crystal & symmetry & case & method & remark & surface energy γ relative to the bulk crystal and gas-phase H$_{2}$ [J/m2] \\
\hline
Si-III & - & (110) surface, 9.4 Å film, hydrogen-capped & PET-OMat-S (machine-learned potential) & - & 0.040 \\
4H-Ge & - & (0001) surface, 6.7 Å film, hydrogen-capped & PBEsol & - & 0.187 \\
SiGe & C2/m & (001) surface, 6.7 Å film, hydrogen-capped & PBEsol & - & 0.367 \\
3C-SiC & F$\bar{4}$3m, #216 & (110) surface, 9.2 Å film, hydrogen-capped & PBE+D3(BJ) & doubtful: it includes the strain energy of another functional's geometry & 0.236 \\